First-principles data

Sc3Si5 (space group No. 189); r2SCAN, from the optical spectrum; plasma frequency of the Drude term: 3.40 eV
Li2Hg (space group No. 180); r2SCAN, from the optical spectrum; plasma frequency of the Drude term: 5.32 eV
In3Se2S2 (space group No. 166); r2SCAN+rVV10, from the optical spectrum; plasma frequency of the Drude term: 3.39 eV
KSrBi2O6 (space group No. 121); r2SCAN, from the optical spectrum; plasma frequency of the Drude term: 3.56 eV